Calculations on P-3m1 MgI2(0001)/P63/mmc SrCuAs(11-20) with r²SCAN+rVV10 with HSE06 band edges yield a VBM of MgI2 relative to SrCuAs of -3.75 eV and a CBM of MgI2 relative to SrCuAs of -0.136 eV.
Calculations on Cmcm BaPdS2(110)/I-42d CuInS2(101) with r²SCAN+rVV10 with HSE06 band edges yield a VBM of BaPdS2 relative to CuInS2 of -0.273 eV and a CBM of BaPdS2 relative to CuInS2 of -0.259 eV.
Calculations on P63mc AlN(10-10)/Cmcm InVO4(011) with r²SCAN+rVV10 with HSE06 band edges yield a VBM of AlN relative to InVO4 of 0.305 eV and a CBM of AlN relative to InVO4 of 1.30 eV.
Calculations on Fm-3m AgBr(100)/P-3m1 Ba3MgNb2O9(01-11) with r²SCAN+rVV10 with HSE06 band edges yield a VBM of AgBr relative to Ba3MgNb2O9 of 2.04 eV and a CBM of AgBr relative to Ba3MgNb2O9 of -0.275 eV.
With r²SCAN+rVV10 with HSE06 band edges, we obtain for P63mc GaN(10-10) on P-3m1 MgO2H2(0001) a VBM of GaN relative to MgO2H2 of 2.89 eV and a CBM of GaN relative to MgO2H2 of -0.459 eV.
Calculations on Fm-3m KF(100)/Cmc21 K2S3(010) with r²SCAN+rVV10 with HSE06 band edges yield a VBM of KF relative to K2S3 of -4.17 eV and a CBM of KF relative to K2S3 of 1.87 eV.
Calculations on Fm-3m GeTe(100)/F-43m GaSb(110) with r²SCAN+rVV10 with HSE06 band edges yield a VBM of GeTe relative to GaSb of 0.122 eV and a CBM of GeTe relative to GaSb of -0.211 eV.
Calculations on P63mc GaN(11-20)/Fm-3m HfO2(110), coincidence cell 3 with r²SCAN+rVV10 with HSE06 band edges yield a VBM of GaN relative to HfO2 of 1.56 eV and a CBM of GaN relative to HfO2 of -0.675 eV. Experiment gives the interface of GaN with HfO2 a valence band offset of 0.5 eV (GaN's edge is the higher, ALD film, XPS) and a conduction band offset of 1.7 eV (HfO2's edge is the higher, ALD HfO2, XPS).
Calculations on C2/m Ga2O3(100)/P42/mnm TiO2(100) with r²SCAN+rVV10 with HSE06 band edges yield a VBM of Ga2O3 relative to TiO2 of -0.496 eV and a CBM of Ga2O3 relative to TiO2 of 0.297 eV.
Calculations on Fm-3m RbF(100) on Fm-3m CaS(100) with r²SCAN+rVV10 with HSE06 band edges yield a VBM of RbF relative to CaS of -4.61 eV and a CBM of RbF relative to CaS of -0.265 eV.
With r²SCAN+rVV10 with HSE06 band edges, we obtain for Fm-3m NaCl(100)/P63/mmc WS2(0001) a VBM of NaCl relative to WS2 of -2.19 eV and a CBM of NaCl relative to WS2 of 2.99 eV.
Calculations on I41/amd HfSiO4(101) on F-43m ZnSe(110) with r²SCAN+rVV10 with HSE06 band edges yield a VBM of HfSiO4 relative to ZnSe of -2.52 eV and a CBM of HfSiO4 relative to ZnSe of 2.43 eV.
With r²SCAN+rVV10 with HSE06 band edges, we obtain for I41/amd TiO2(101)/Ama2 Sr2SnS4(100) a VBM of TiO2 relative to Sr2SnS4 of -1.70 eV and a CBM of TiO2 relative to Sr2SnS4 of -1.69 eV.
Calculations on Fm-3m NaI(100)/I4/mcm RbN3(001) with r²SCAN+rVV10 with HSE06 band edges yield a VBM of NaI relative to RbN3 of 0.838 eV and a CBM of NaI relative to RbN3 of -0.253 eV.
Calculations on Fm-3m LiF(100) on R-3m GaGeTe(0001) with r²SCAN+rVV10 with HSE06 band edges yield a VBM of LiF relative to GaGeTe of -4.64 eV and a CBM of LiF relative to GaGeTe of 6.40 eV.
With r²SCAN+rVV10 with HSE06 band edges, we obtain for P-3m1 MgCl2(0001)/R-3 MgPSe3(0001) a VBM of MgCl2 relative to MgPSe3 of -2.38 eV and a CBM of MgCl2 relative to MgPSe3 of 1.62 eV.
With r²SCAN+rVV10 with HSE06 band edges, we obtain for Pca21 ZrO2(100)/I4/mmm Rb2CaH4(001) a VBM of ZrO2 relative to Rb2CaH4 of -1.28 eV and a CBM of ZrO2 relative to Rb2CaH4 of -0.207 eV.
Calculations on Cmcm Sr2Ta2O7(010)/Pm-3m BaSnO3(110) with r²SCAN+rVV10 with HSE06 band edges yield a VBM of Sr2Ta2O7 relative to BaSnO3 of -0.129 eV and a CBM of Sr2Ta2O7 relative to BaSnO3 of 1.64 eV.
Calculations on F-43m ZnS(110)/Pmc21 AlInN2(100) [wurtzite (11-20)] with r²SCAN+rVV10 with HSE06 band edges yield a VBM of ZnS relative to AlInN2 of 0.101 eV and a CBM of ZnS relative to AlInN2 of 0.990 eV.
With r²SCAN+rVV10 with HSE06 band edges, we obtain for Fm-3m NaF(100) on P63/mmc WSe2(0001) a VBM of NaF relative to WSe2 of -3.46 eV and a CBM of NaF relative to WSe2 of 3.96 eV.
With r²SCAN+rVV10 with HSE06 band edges, we obtain for P-3m1 MgBr2(0001)/Pa-3 MgSe2(100) a VBM of MgBr2 relative to MgSe2 of -2.00 eV and a CBM of MgBr2 relative to MgSe2 of 0.794 eV.
With r²SCAN+rVV10 with HSE06 band edges, we obtain for P42/mnm SnO2(110)/R-3m CuInO2(01-12) a VBM of SnO2 relative to CuInO2 of -2.64 eV and a CBM of SnO2 relative to CuInO2 of -1.47 eV.
Calculations on F-43m GaN(100)/P4/nmm LaSF(001) with r²SCAN+rVV10 with HSE06 band edges yield a VBM of GaN relative to LaSF of 0.123 eV and a CBM of GaN relative to LaSF of 0.774 eV.
With r²SCAN+rVV10 with HSE06 band edges, we obtain for Fm-3m KCl(100)/I4/mmm BaO2(001) a VBM of KCl relative to BaO2 of -1.45 eV and a CBM of KCl relative to BaO2 of 1.29 eV.
With r²SCAN+rVV10 with HSE06 band edges, we obtain for P4/nmm LiOH(001) on F-43m BeS(100) a VBM of LiOH relative to BeS of -3.95 eV and a CBM of LiOH relative to BeS of -1.84 eV.
Calculations on P41212 SiO2(100)/Pnma SrY2O4(001) with r²SCAN+rVV10 with HSE06 band edges yield a VBM of SiO2 relative to SrY2O4 of -1.02 eV and a CBM of SiO2 relative to SrY2O4 of 1.23 eV.
Calculations on P63/mmc BN(0001)/P-3m1 La2O3(0001) with r²SCAN+rVV10 with HSE06 band edges yield a VBM of BN relative to La2O3 of 0.104 eV and a CBM of BN relative to La2O3 of 0.347 eV.
With r²SCAN+rVV10 with HSE06 band edges, we obtain for Fm-3m KCl(110)/R-3m CsICl2(10-11) a VBM of KCl relative to CsICl2 of -1.50 eV and a CBM of KCl relative to CsICl2 of 1.89 eV.
With r²SCAN+rVV10 with HSE06 band edges, we obtain for Fm-3m NaF(100)/I4/mmm Ba2SnO4(001) a VBM of NaF relative to Ba2SnO4 of -3.44 eV and a CBM of NaF relative to Ba2SnO4 of 0.976 eV.
With r²SCAN+rVV10 with HSE06 band edges, we obtain for P63mc CdS(10-10)/Pnnm InS(010) a VBM of CdS relative to InS of -0.419 eV and a CBM of CdS relative to InS of -0.116 eV.
Calculations on P42/mnm MgF2(110)/I4/mmm Ba2ZnN2(110) with r²SCAN+rVV10 with HSE06 band edges yield a VBM of MgF2 relative to Ba2ZnN2 of -8.19 eV and a CBM of MgF2 relative to Ba2ZnN2 of 0.258 eV.
Calculations on I4/mmm PbF4(001)/F-43m CdS(110), coincidence cell 2 with r²SCAN+rVV10 with HSE06 band edges yield a VBM of PbF4 relative to CdS of -2.97 eV and a CBM of PbF4 relative to CdS of -1.33 eV.